DFT results

[r2SCAN] NbFeB3 (Cmcm): occupation n_4d per Nb atom = 4.1, occupied Nb 4d band centre relative to E_F = -4.61 eV, occupation n_3d per Fe atom = 6.7, occupied Fe 3d band centre relative to E_F = -2.73 eV, occupation n_2p per B atom = 2.5, occupied B 2p band centre relative to E_F = -5.75 eV
[r2SCAN+rVV10] C2H9GeNO (Pnma): occupation n_2p per N atom = 3.0, barycentre of the filled part of the N 2p band referenced to the valence band edge E_v = -4.16 eV, occupation n_1s per H atom = 0.8, barycentre of the filled part of the H 1s band referenced to the valence band edge E_v = -5.13 eV, occupation n_4s per Ge atom = 1.0, barycentre of the filled part of the Ge 4s band referenced to the valence band edge E_v = -9.29 eV
[r2SCAN] Y2Pd4AlSn (P-3m1): occupation n_5s per Sn atom = 1.3, occupied Sn 5s band centre relative to E_F = -8.00 eV, occupation n_5p per Sn atom = 2.9, occupied Sn 5p band centre relative to E_F = -3.09 eV
[r2SCAN+rVV10] BaZn2SnCl8 (P-3): occupation n_5p per Ba atom = 6.0, barycentre of the filled part of the Ba 5p band referenced to the valence band edge E_v = -12.78 eV, occupation n_3d per Zn atom = 10, barycentre of the filled part of the Zn 3d band referenced to the valence band edge E_v = -6.10 eV, occupation n_5s per Sn atom = 2.0, barycentre of the filled part of the Sn 5s band referenced to the valence band edge E_v = -4.48 eV
[r2SCAN+U] Pb8MnFe2F24 (P21/c): occupation n_6s per Pb atom = 1.9, barycentre of the filled part of the Pb 6s band referenced to the valence band edge E_v = -5.84 eV, occupation n_6p per Pb atom = 0.7, barycentre of the filled part of the Pb 6p band referenced to the valence band edge E_v = -4.77 eV, occupation n_3d per Mn atom = 5.1, barycentre of the filled part of the Mn 3d band referenced to the valence band edge E_v = -1.80 eV
[r2SCAN] La5Sn3C (P63/mcm): occupation n_5d per La atom = 1.9, occupation n_4f per La atom = 0.2, occupied La 4f band centre relative to E_F = -1.02 eV, occupation n_5s per Sn atom = 1.4, occupied Sn 5s band centre relative to E_F = -6.70 eV, occupation n_5p per Sn atom = 3.0
[r2SCAN+rVV10] C4H8N2O3 (P21): occupation n_2p per N atom = 4.1, barycentre of the filled part of the N 2p band referenced to the valence band edge E_v = -6.09 eV
[r2SCAN] W3RuIr2 (P4/mmm): occupation n_5d per W atom = 4.9, occupied W 5d band centre relative to E_F = -3.10 eV, occupation n_4d per Ru atom = 7.2, occupied Ru 4d band centre relative to E_F = -2.78 eV, occupation n_5d per Ir atom = 7.8, occupied Ir 5d band centre relative to E_F = -3.67 eV